Calculations on a Zr atom (bonded to 1 H at 1.90 Å and 6 O at 2.16 to 2.30 Å; bonded to the added H; 1.3 Å into the orthorhombic Hf0.5Zr0.5O2 from the interface) at an O vacancy with added 2 H (charge -2; 0.1 Å into the amorphous SiO2 from the interface) in a stack of o-Hf0.5Zr0.5O2(100) on a-SiO2 with HSE06 ΔSCF (remark: atoms' shifts narrowly missed their lab check; one small model of the interface; the alloy is an ordered stand-in) yield a Zr 3d core-level binding energy shift, referenced to the mean line inside orthorhombic Hf0.5Zr0.5O2 without the defect of -2.09 eV. Calculations on a Zr atom (bonded to 5 O at 1.94 to 2.24 Å and 1 Si at 2.88 Å; 2.0 Å from the defect's centre; 1.3 Å into the amorphous ZrO2 from the interface) at an O vacancy (charge 0; 0.3 Å into the amorphous ZrO2 from the interface) in a stack of amorphous ZrO2 on amorphous SiO2 with HSE06 ΔSCF (remark: atoms' shifts narrowly missed their lab check; one small model of the interface) yield a Zr 3d BE shift vs. the same atom without the defect of -0.32 eV.